Simulation summary

Si dangling bond back-bonded to three Si atoms near the HfO₂/Si(001) interface, 0.6 Å into the Si from interface 1, the upper (001) face of Si against HfO2, total charge 0, reaction: Si-H + H′2 → Si-H′ + HH′ / DFT-r2SCAN (remark: one path at one site in one model; an end point may not be fully relaxed; more than one step, with one saddle converged; only H's modes are counted; the same calculation in HSE06 missed its lab check) / ZPE correction to Ea,fwd with ordinary hydrogen (protium) -0.107 eV / zero-point energy correction to the forward activation energy, with deuterium -0.076 eV / zero-point correction to the reverse barrier with hydrogen -0.077 eV / ZPVE correction to the reverse reaction barrier with D -0.055 eV / zero-point energy of the products minus that of the reactants, with hydrogen -0.030 eV / zero-point vibrational energy (ZPVE) correction to the energy of reaction, deuterium case -0.021 eV
an N vacancy near the interface of pseudomorphic Al0.25Ga0.75N on GaN(0001), 3.5 Å into the Al0.25Ga0.75N from interface 1, the Ga face, (0001), of GaN against Al0.25Ga0.75N, total charge +1, reaction: the N vacancy + H2 → 2 H on its cations / DFT-r2SCAN (remark: one path at one site in one model; the H2 is bound to the site; only H's modes are counted; not checked against measurements) / ZPE correction to Ea,fwd with ordinary hydrogen (protium) -0.118 eV / zero-point energy correction to the forward activation energy, with deuterium -0.084 eV / zero-point correction to the reverse barrier with hydrogen -0.052 eV / ZPVE correction to the reverse reaction barrier with D -0.037 eV / zero-point energy of the products minus that of the reactants, with hydrogen -0.066 eV / zero-point vibrational energy (ZPVE) correction to the energy of reaction, deuterium case -0.047 eV
ordinary O atom close to the interface between Si₄O₅N₂ and the underlying Si(001), 0.2 Å into the Si from interface 1, total charge +1, reaction: H in a bond of the channel → H on the interface's O / DFT-r2SCAN (remark: one path at one site in one model; an end point may not be fully relaxed; more than one step, with one saddle converged; the reactants have a lower arrangement; only H's modes are counted; not checked against measurements) / ZPE correction to Ea,fwd with ordinary hydrogen (protium) -0.115 eV / zero-point energy correction to the forward activation energy, with deuterium -0.081 eV / zero-point correction to the reverse barrier with hydrogen -0.159 eV / ZPVE correction to the reverse reaction barrier with D -0.112 eV / zero-point energy of the products minus that of the reactants, with hydrogen 0.044 eV / zero-point vibrational energy (ZPVE) correction to the energy of reaction, deuterium case 0.031 eV
V_O near the SiO₂/Si(001) interface, 0.0 Å into the Si from interface 1, total charge 0, reaction: among the atoms of Si-Si + HCl, a step that breaks Si-Si and Cl-H and forms Si-H, Si-H and Si-Cl / DFT-r2SCAN (remark: one path at one site in one model; a more direct path may be much lower; only H's modes are counted; not checked against measurements) / ZPE correction to Ea,fwd with ordinary hydrogen (protium) -0.081 eV / zero-point energy correction to the forward activation energy, with deuterium -0.058 eV / zero-point correction to the reverse barrier with hydrogen -0.080 eV / ZPVE correction to the reverse reaction barrier with D -0.057 eV / zero-point energy of the products minus that of the reactants, with hydrogen -0.001 eV / zero-point vibrational energy (ZPVE) correction to the energy of reaction, deuterium case -0.001 eV
oxygen vacancy near the a-La₂O₃/a-SiO₂ interface, 1.5 Å into the amorphous La2O3 from interface 2, total charge +1, reaction: H in the O vacancy → the vacancy + H on a nearby anion / DFT-r2SCAN (remark: one path at one site in one model; may include a change elsewhere in the stack; a lower spin state wasn't relaxed; only H's modes are counted; not checked against measurements) / ZPE correction to Ea,fwd with ordinary hydrogen (protium) 0.004 eV / zero-point energy correction to the forward activation energy, with deuterium 0.003 eV / zero-point correction to the reverse barrier with hydrogen -0.172 eV / ZPVE correction to the reverse reaction barrier with D -0.122 eV / zero-point energy of the products minus that of the reactants, with hydrogen 0.176 eV / zero-point vibrational energy (ZPVE) correction to the energy of reaction, deuterium case 0.124 eV
dangling bond on an As atom back-bonded to one As, one Ga and one In, near the interface between Al₂O₃ and In₀.₅Ga₀.₅As(001) terminated by As, 1.4 Å into the In0.5Ga0.5As from interface 2, the lower As-terminated (001) face of In0.5Ga0.5As against Al2O3, total charge 0, reaction: As-H + H2O → As-OH + H2 / DFT-r2SCAN (remark: one path at one site in one model; an end point may not be fully relaxed; may include a change elsewhere in the stack; more than one step, with one saddle converged; the path dips below its start; only H's modes are counted, with one too many at the saddle; not checked against measurements) / ZPE correction to Ea,fwd with ordinary hydrogen (protium) -0.137 eV / zero-point energy correction to the forward activation energy, with deuterium -0.097 eV / zero-point correction to the reverse barrier with hydrogen -0.005 eV / ZPVE correction to the reverse reaction barrier with D -0.004 eV / zero-point energy of the products minus that of the reactants, with hydrogen -0.132 eV / zero-point vibrational energy (ZPVE) correction to the energy of reaction, deuterium case -0.093 eV